Calculations on a RuCuAl4(11-20) slab (R-3m) (film thickness 8.2 Å) with DFT (PBEsol) yield a mean distance to the nearest neighbour of 2.458 Å, a distance between the film's outermost nuclei of 6.237 Å and a shortest distance between two atoms of 2.416 Å.